{"formula": "gallium vacancy near the interface of Al₂O₃ with the (110) surface of In₀.₅Ga₀.₅As", "case": "interface 1 (Al₂O₃ on the upper (110) face of In₀.₅Ga₀.₅As), 5.0 Å into In₀.₅Ga₀.₅As, bonded to 4 As", "xc": "hybrid DFT (HSE06)", "remark": "one site in one model; one charge is only metastable; the defect moves or rebonds away from this site; not converged with the cell's size; this method missed its lab check; includes rebonding", "vertical charge transition level above the In₀.₅Ga₀.₅As VBM (charge 0 → +1) [eV]": 0.39, "E(q = +1, geometry of q = 0) − E(q = +1, relaxed geometry) [eV]": 0.31, "offset ΔQ of the potential energy minima in the configuration coordinate diagram, +1/0 [amu^½ Å]": 9.2}